r2SCAN run on amorphous InGaZnO4 with a low mass density of 5.24 g cm⁻³, O atom (bonded to 1 In, 1 Ga and 1 Zn; 2.96 Å from the defect) at interstitial H (charge -1; as H on metal; nearest metals Zn at 1.6 Å, Zn at 1.7 Å, In at 3.3 Å, Zn at 3.4 Å and Zn at 3.4 Å) (remark: such values missed their lab check; a learned potential made the glass; usually not the lowest form at this charge) finished: quadrupole coupling C_Q of ¹⁷O = 4.67 MHz, field-gradient asymmetry η = 0.81
ωB97M-V//r2SCAN+rVV10 run on amorphous SiO2 with 4.1 OH per nm², pentakis(dimethylamido)tantalum adsorbed, 1.45 nm² cell (remark: not checked against measurements; one patch of a glass that a learned potential made; the slab has a lower form) finished: molecular adsorption energy (negative if bound) = -1.20 eV